{"formula": "ordered CdS0.25Se0.75", "sg": "No. 25", "xc": "LDA", "calculated band gap [eV]": 0.0}
{"formula": "TaNbO5 (tantalum niobium oxide)", "sg": "No. 12", "xc": "r2SCAN", "calculated band gap [eV]": 2.3}